Within PBEsol on r2SCAN geometries, the recoil ejection of H from the surface of Si(110) with an on-top H monolayer (one per top Si) plus an additional 3.2 HF per nm² (H bonded to 1 surface Si atom and 0.03 Å lower than the highest atom, initial velocity along the outward normal, 1.25 nm² supercell, T = 0 K) (remark: the same calculation in r2SCAN missed its lab check on differences between elements' cohesive energies) is found to have an unrelaxed removal energy of neutral H (all atoms fixed) of 3.86 eV.
An Al atom (in C4H10AlO; bonded to C and O, and to 3 O of the surface) of reacted AlMe2(OiPr) (split into C4H10AlO (on Ga and O) and CH3 (on Ga)) on bare (010) face of beta-Ga$_{2}$O$_{3}$ (adsorbed at a surface density of 0.73 × 10¹⁴ per cm²) was studied in HSE06 ΔSCF on r2SCAN+rVV10 geometries (remark: its lab check passed, but had no case like this; the surface is metastable, as it has a lower form; its calibration, in a metal, may not carry over; other products may be lower), where its E$_{B}$(Al 2p3/2) (adsorbate-free surface E$_{vac}$ = 0, calibrated to one experimental line) equals 79.00 eV.
Within r2SCAN+rVV10, the band of the umbrella of CH3 bonded to Al and Rh (one mode per cell) at the reacting site after the step AlMe3 → AlMe2* + Me* on clean Rh(111) (cell area 1.0 nm²) (remark: not checked against measurements; the product may have lower forms) is found to have an IR intensity per cell with the field normal to the surface of 0.3 km/mol.
Sb in place of one Mo atom 1.4 Å below the Mo(100) surface was studied in rev-vdW-DF2 (remark: this method missed its lab check on pure metals), where its substitution energy of Sb for Mo (Sb referenced to gas-phase SbH$_{3}$ minus 3/2 H$_{2}$, Mo to solid Mo) equals -0.83 eV and its impurity segregation energy, E(this site) − E(same site type 4.6 Å deep) equals -0.54 eV.
The point defect $\mathrm{Pb_{Mo}}$ in 3R-MoS$_{2}$ was studied in r2SCAN+rVV10 with HSE06 band edges, where its zero-phonon line (ZPL) for hole capture at q = -2 equals 0.89 eV, its relaxation energy for hole capture in charge state -2 equals 0.03 eV and its emission linewidth at 300 K for hole capture by the -2 charge state equals 0.10 eV.
An H atom (of a hydroxyl; nearest O at 0.969 and 2.73 Å; its O has Ga at 1.88 Å (which has 4 O), Zn at 2.07 Å (4 O)) at interstitial H (charge -1; as a hydroxyl; nearest metals Ga at 2.4 Å, Zn at 2.6 Å, In at 3.0 Å, Ga at 3.1 Å and Ga at 3.5 Å) in amorphous In-Ga-Zn-O (In:Ga:Zn = 1:2:1) was studied in r²SCAN (remark: such values missed their lab check, which had only other elements; a learned potential made the glass; it may ionize in a larger cell; metals trap two of the electrons, and in HSE06 such forms are almost never as stable as charge +1), where its ²H NMR quadrupolar coupling parameter C_Q equals 0.295 MHz and its asymmetry parameter of the nuclear quadrupole interaction equals 0.07.
The etch step (*O)3SiF + HF(g) + H2O(g) → (*O)2SiF2 + *OH + H2O(g) (HF breaking the Si-O back bond, with H2O as the proton's relay) on α-cristobalite SiO$_{2}$(101) at 4.9 NH$_{2}$/nm² (1.63 nm² surface cell) was studied in HSE06-D3(BJ)//r2SCAN+rVV10 (remark: r2SCAN+rVV10 missed its lab check on barriers; the surface is metastable, as it has a lower form), where its E$_{TS}$ (relative to separated reactants) equals 0.28 eV and its activation energy of the reverse reaction starting from the adsorbed products equals 0.57 eV.
CHCCH* → CHC* + CH* on the (111) face of NiSi, Ni/Si-terminated, with 13.0 O nm⁻² preadsorbed (surface cell area 1.16 nm²) was studied in RPBE//rev-vdW-DF2 (remark: the surface itself rearranges; the layer rearranges into a lower form than its reference; the layer has a lower arrangement that the search missed; the barrier may be too high, as the path starts above the reactants' lowest state; counts from the reactant's rearranged layer; the top may be too high, as its layer is in a higher form than the reactant's; may include a further rebuilding of the surface), where its intrinsic activation energy of the surface step, from the adsorbed reactant equals 2.46 eV.
The point defect $\mathrm{Si_{i}}$ in hexagonal Al1 C1 Ta2 (space group #194) was studied in RPBE on r2SCAN geometries (remark: not checked against measurements), where its solution energy of Si relative to bulk Si equals 1.90 eV.
Within binary-encounter-Bethe (BEB) theory on G0W0 levels//ωB97X-D3(BJ), gaseous ZrCp(NH2)2 (name: diamido(cyclopentadienyl)zirconium) (remark: not checked against measurements) is found to have a peak electron-impact total ionization cross section (TICS) of 24.1 Å² and an electron kinetic energy at the ionisation cross-section peak (E$_{peak}$) of 70 eV.
Within HSE06, orthorhombic B4 Ta3 (space group #71) (remark: not checked against measurements) is found to have a Fermi surface area (both spin channels included) of 28.4 Å⁻², an average Fermi velocity of 9.02 ×10⁵ m/s and a g(E$_{F}$), electronic density of states per atom at the Fermi level of 0.214 states/(eV atom).
An H atom (of a hydroxyl; nearest O at 0.993 and 1.76 Å; its O has In at 2.16 Å (which has 6 O), Zn at 2.21 Å (5 O), In at 2.27 Å (6 O)) at interstitial H (charge -1; as a hydroxyl; nearest metals Zn at 2.4 Å, Ga at 2.4 Å, In at 2.6 Å, In at 2.8 Å and Zn at 3.0 Å) in amorphous In-Ga-Zn-O (In:Ga:Zn = 2:1:3) was studied in HSE06 on r2SCAN geometries (remark: such values missed their lab check, which had only other elements; a learned potential made the glass; metals trap two of the electrons, and in HSE06 such forms are almost never as stable as charge +1), where its ²H NMR quadrupolar coupling parameter C_Q equals 0.211 MHz and its asymmetry parameter of the nuclear quadrupole interaction equals 0.06.
Within r²SCAN, C on Si's site next to a vacancy of Si in zinc-blende SiGe (space group F-43m) (an ordered alloy, charge +1, Cs symmetry, local vibrational mode: the highest of 3) (remark: the cell may be too small; may depend on the cell's size and k-points) is found to have an ω$_{harm}$ of 545 cm-1 and a harmonic vibrational wavenumber after ¹²C → ¹³C isotopic substitution of the defect's C of 526 cm-1.
An O atom (neighbours Zn at 1.88 Å (which has 4 O), Zn at 1.99 Å (5 O), Zn at 2.03 Å (5 O), Zn at 2.13 Å (5 O)) in amorphous indium zinc oxide with an atomic In:Zn ratio of 1:5 (quenched sample no. 4, free of defects, convolved with a 1 eV broadening function, energies calibrated on the observed peak of ZnO) was studied in LAK with a full core hole on r2SCAN geometries (remark: such values missed their lab check; a learned potential made the glass), where its O K-edge absorption threshold (taken at a cross-section of 0.25 Mb) equals 531.43 eV, its spectral centroid E$_{c}$ of the oxygen K-edge absorption in the range 528 to 548 eV equals 538.58 eV, its O K-edge XAS peak position (1st of 3 peaks) equals 534.6 eV, its energy position of oxygen K-edge XANES peak 2 of 3 equals 537.2 eV and its energy of the 3rd of 3 peaks in the O K-edge XAS spectrum equals 539.5 eV.
Within HSE06, Y on Hf's site next to interstitial H in monoclinic HfO2 (space group P21/c) (net spin 1 μB at charge -1 and 0 μB at charge -2, in a metastable form at charge -1) (remark: one charge is never the lowest (negative U); the pair isn't bound at some charges) is found to have a ΔQ (-1/-2) of 3.99 amu^½ Å and a largest atom displacement on changing charge state, -1/-2 of 0.48 Å.
oxygen vacancy (V_O) close to the interface between amorphous HfO$_{2}$ and amorphous SiO$_{2}$ (0.6 Å into the amorphous HfO2 from interface 2, total charge +2, reaction: H in the O vacancy + H on a nearby anion → the vacancy + H2) was studied in HISS + transition-state theory with a kT/h prefactor (remark: one path at one site in one model; may include a change elsewhere in the stack; the reactants have a lower arrangement; not checked against measurements), where its log10 of the forward rate constant (s⁻¹) from the ZPE-corrected barrier at 125 °C equals -3.9 and its log10 of the forward rate constant (s⁻¹) from the ZPE-corrected barrier at 400 °C equals 3.2.
An O atom (neighbours Ga at 1.83 Å (which has 5 O), In at 2.08 Å (6 O), In at 2.12 Å (5 O)) in melt-quenched amorphous InGaZnO$_{4}$ (quench rate 3 K/ps) (quenched sample no. 5, free of defects, convolved with a 1 eV broadening function, energies calibrated on the observed peak of ZnO) was studied in r2SCAN with half a core hole (remark: such values missed their lab check; a learned potential made the glass), where its O K-edge absorption threshold (taken at a cross-section of 0.25 Mb) equals 531.52 eV, its spectral centroid E$_{c}$ of the oxygen K-edge absorption in the range 528 to 548 eV equals 538.84 eV, its O K-edge XAS peak position (1st of 3 peaks) equals 533.5 eV, its energy position of oxygen K-edge XANES peak 2 of 3 equals 537.8 eV and its energy of the 3rd of 3 peaks in the O K-edge XAS spectrum equals 539.9 eV.
Within r2SCAN+rVV10, the band of the antisymmetric deformation of CH3 bonded to C (2 modes per cell) at the reacting site after the step Pt(MeCp)Me3 → Pt(MeCp)Me2* + Me* on (2×2)-O/Ru(0001), 0.25 ML in hcp hollow sites (cell area 1.0 nm²) (remark: not checked against measurements; the product may have lower forms) is found to have an IR intensity per cell with the field normal to the surface of 11 km/mol.
The reaction Al(dmae)3* → Al vacancy + Al(dmae)3(g) (dmae = 2-dimethylaminoethoxide) at a top Al atom (originally bonded to 5 F) on α-AlF$_{3}$(01-12) at the pentacoordinated surface site (1.92 nm² surface cell) was studied in rev-vdW-DF2//r2SCAN+rVV10 (remark: not checked against measurements; a state may be metastable; crowded by its periodic images), where its etch product desorption energy equals 5.41 eV.
a rocksalt-structured MgO/ZnO superlattice with (110) interfaces (3 and 1 cation planes in turn, stress-free, space group Pmmm) was studied in PBEsol (remark: not checked against measurements), where its lowest optical phonon frequency ω(Γ) for the 16-atom cell with no LO-TO correction equals 146 cm-1 and its Gamma-point frequency of the top optical branch (16-atom cell, nonanalytic term omitted) equals 566 cm-1.
CoSi$_{2}$(111)/bcc Ta(110) coincidence interface with Si-terminated CoSi$_{2}$, B on a Si site (areal solute density 1/1.22 nm⁻², commensurate 5:8 surface cells, θ = 24.7°, ε(Ta) = 0.5%, -1.5%) was studied in PBEsol (remark: the same calculation in r2SCAN missed its lab check; an idealized interface, with no sites tried inside the Ta; the conductor would break within itself first), where its ΔW$_{sep}$ per solute atom (Rice-Wang), solute on the CoSi$_{2}$ fracture surface, negative for embrittlement equals 0.64 eV.
S on N's site next to S on N's site in wurtzite AlN (space group P63mc) (in its lowest form at each charge) was studied in r²SCAN (remark: not checked against measurements), where its lowest principal elastic dipole moment at charge 0 (positive sign: defect expands the lattice) equals 31.8 eV, its intermediate principal elastic dipole component, charge 0 (sign convention: positive = expansive) equals 37.5 eV and its elastic dipole tensor, max. principal value (q = 0, > 0 for expansion) equals 42.2 eV.
SiH$_{3}$CH$_{3}$(a) → SiH$_{2}$CH$_{3}$(a) + H(a) on Si-terminated TaSi$_{2}$(10-12) predosed to a coverage of 9.2 Cl atoms/nm² (surface cell area 1.53 nm²) was studied in rev-vdW-DF2 (remark: this method missed its lab check on clean surfaces' barriers; the surface itself rearranges; the layer has a lower arrangement that the search missed; the layer rearranges into a higher form than its reference, and a lower one may exist; may include a further rebuilding of the surface; the layer is metastable), where its intrinsic activation energy of the surface step, from the adsorbed reactant equals 1.01 eV.
an antiparallel bilayer of GaSe-type AlTe in AbbA AccA stacking (stacking order: bottom → top, anions: uppercase) was studied in r2SCAN+rVV10 (remark: not checked against measurements), where its relative energy with respect to AbbA BaaB stacking equals 74.56 meV per unit cell and its interlayer separation measured between the facing planes of atoms equals 4.352 Å.
Within r²SCAN, an O atom (neighbours Ga at 1.87 Å (which has 4 O), Zn at 1.98 Å (4 O), In at 2.12 Å (4 O), Zn at 2.20 Å (5 O); 3.85 Å from the defect) at an O vacancy holding one H (charge 0; as H on metal; the missing O was bonded to 2 In and 2 Zn; nearest metals In at 2.0 Å, Zn at 2.1 Å, In at 2.2 Å, Zn at 2.2 Å and Zn at 3.5 Å) in amorphous In-Ga-Zn-O (In:Ga:Zn = 1:1:2) (remark: a learned potential made the glass; this form is never the stable one in HSE06) is found to have an atomic s spin population ρ$_{s}$ in the PAW sphere of 0.007 electrons and a p contribution to the atom's net spin in its projector augmented-wave (PAW) sphere of 0.052 electrons.
the reaction RuF4* → RuF3* + F* on Al/Ru-terminated RuAl(110) was studied in r2SCAN+rVV10//rev-vdW-DF2 (remark: the same calculation in rev-vdW-DF2 missed its lab check; the energy of spin polarization is rev-vdW-DF2's; the slab's lower magnetic state isn't used), where its intrinsic activation energy of the surface step, from the adsorbed reactant equals 0.41 eV.
Within PBEsol on rescaled r2SCAN geometries, a freestanding 2.99 nm (0001) film of trigonal Al3 Cu2 (space group #164) (atomic layers: 30, termination: Al on Cu (both surfaces), as-cut outer layer spacing: 0.95 Å) (remark: run without spin, though it may be magnetic) is found to have a g(E$_{F}$), electronic density of states per atom at the Fermi level of 0.359 states/(eV atom).
the aqueous oxidation of the Si-Si bond of SiH(OSiH3)2-SiH3 (a cluster model of silicon's native oxide) by HO2⁻ (microsolvated by 3 additional H2O, c(etchant) = 1 mol/L, oxidation in multiple steps) was studied in PBE0-D3(BJ)/SMD//B3LYP-D4 (remark: this method missed its lab check), where its ΔG‡(25 °C, largest rise from reactants or any earlier minimum) equals 25.3 kJ/mol and its per-bond log10 TST rate (rate in s⁻¹) for 1 M etchant at T = 25 °C equals 8.4.
La on Zr's site next to Si on Zr's site in monoclinic ZrO2 (space group P21/c) (charge 0, spin 1/2, about C1 symmetry, nucleus: O with 3 Zr at 2.03 to 2.14 Å, 2.66 Å from the atom with the most spin) was studied in HSE06 (remark: a lower, rearranged state exists), where its l = 1 component of the spin population in the atom's PAW sphere equals 0.032 electrons.
Within r2SCAN+rVV10, an antiparallel bilayer of MgI2 in AbC AcB stacking (sites lettered from the bottom, anions in capitals) is found to have an interlayer separation measured between the facing planes of atoms of 3.577 Å, an interlayer shear mode frequency in the rigid-layer approximation of 12.2 cm-1 and a rigid-layer LBM frequency of 25.1 cm-1.
Within HSE06 on r2SCAN geometries, BAs (F-43m) with Zn on 6.25% of the B sites (2.3×10²¹ cm⁻³) (periodic array of neutral dopants, at the undoped r2SCAN lattice, no spin-orbit coupling) (remark: not checked against measurements) is found to have a shift of the valence band maximum on doping, referenced to the host atomic cores of 0.474 eV, an unfolded spectral weight of the valence band maximum of 82 %, a Zn share of the VB edge of 7.1 %, a CBM energy of the doped crystal relative to the pristine CBM, after alignment at the host cores of 0.155 eV, a Bloch spectral weight of the CB edge of 95 % and a zinc character of the conduction band edge of 3.4 %.
the reaction NH3* → NH2* + H* on Ir(111) precovered with 1.9 hfac per nm² (1.61 nm² cell, hfac: hexafluoroacetylacetonate) was studied in harmonic transition-state theory on r2SCAN+rVV10//rev-vdW-DF2 (remark: the same calculation in rev-vdW-DF2 missed its lab check on clean surfaces' barriers; any barrier to entering the layer is left out), where its log10 of the reactive uptake coefficient at 300 °C, excluding site blocking by the layer equals -2.2.